First-principles data

Task: estimate the PBEsol result for SnS (P63mc) (P = 1.5 GPa).
Answer: enthalpy referenced to the rock salt (B1) polymorph 207.8 meV per atom

Q: What does RPA@r²SCAN give for wurtzite InSb (P63mc) (P = 1 GPa)?
A: The enthalpy referenced to the rock salt (B1) polymorph is -99.07 meV per atom.

Q: What does SCAN give for GeSe (F-43m) (P = 2 GPa) (remark: doubtful: it includes the strain energy of another functional's geometry)?
A: The enthalpy referenced to the rock salt (B1) polymorph is 392.3 meV per atom.